First-principles data

| crystal | system | theory | maximum restoring force on SiHCl₂ [eV/Å] | SiHCl₂ height relative to its initial position at maximum force [Å] | SiHCl₂ desorption angle, measured from the normal as it comes clear [°] | tangential translational energy of the SiHCl₂ fragment as it breaks free of the surface [eV] | ro-vibrational KE of SiHCl₂ upon detachment from the surface [eV] | substrate kinetic energy as SiHCl₂ escapes from the surface [eV] |
|---|---|---|---|---|---|---|---|---|
| H/Si(100)-(2×1) (1 H per dimer atom) + HCl (2.5 nm⁻²) | recoil ejection of SiHCl2 from the surface, individual trajectory after a 4.356 eV surface-normal kick toward the vacuum on SiHCl₂ as a whole, linked to the slab by 1 Si–Si bond, its Si located 1.08 Å below the uppermost atom, 1.18 nm² cell at 0 K | r²SCAN molecular dynamics | 2.05 | 0.850 | 55 | 0.22 | 0.09 | 0.59 |